a lone Mo adatom on the Pd-alloyed Cu(100) surface, with Pd in 25% of top-layer sites was studied in r²SCAN+rVV10 (remark: not checked against measurements; the added element's arrangement is assumed), where its hopping diffusion barrier in the easiest direction equals 0.451 eV and its barrier for exchange with a surface atom equals 0.812 eV.
a lone Mo atom adsorbed on Ru(0001) with both in-plane lattice constants expanded by 3% was studied in RPBE (remark: not checked against measurements), where its hopping diffusion barrier in the easiest direction equals 0.510 eV.
Ag/Ag(1 ML)/Mo(110) with the overlayer pseudomorphic, single adatom was studied in GGA-PBEsol (remark: not checked against measurements; the clean slab's structure differs between functionals; the added element's arrangement is assumed), where its hopping diffusion barrier in the easiest direction equals 0.236 eV.